Simulation summary

## hexagonal LaZnGe (space group P6_3/mmc, no. 194)
r2SCAN meta-GGA results
mean interband ε″ (800–2500 nm): 20